formula & system & functional & maximum attractive force on the departing C atom [eV/Å] & displacement of C along the outward surface normal at the maximum restoring force [Å] & exit angle relative to the surface normal as the carbon breaks free [°] & in-plane kinetic energy of C on leaving the surface [eV] & total kinetic energy of the slab atoms at the moment the C comes clear [eV] & maximum slab-atom displacement d$_{max}$ as the C clears the surface [Å] \\
\hline
bare WC(0001), ending in W & recoil ejection of C from the surface, kick along the outward normal to the C atom, which has 6 C-W bonds to the surface and lies 1.35 Å below the highest atom, 0.88 nm² cell at 0 K, one trajectory after a recoil of 12.58 eV & r2SCAN molecular dynamics & 9.04 & 0.80 & 5 & 0.00 & 0.28 & 0.40 \\